A Cl atom (in Cl2HHfO2; bonded to Hf; one of 2 alike) of the adsorbed product of the step O-HfCl3* + H2O2 → O-HfCl2(OOH)* + HCl (earlier: HfCl4 binds at O-H and loses Cl as HCl) on α-cristobalite SiO2(101) slab with single (Q3) silanols at a coverage of 4.9 nm⁻² (areal coverage of 0.61 per square nanometer) was studied in HSE06 ΔSCF on r²SCAN+rVV10 geometries (remark: not checked against measurements; the product may have lower forms), where its Cl 2p3/2 binding energy minus that of Cl bonded to Hf in gaseous HfCl4 equals -1.30 eV.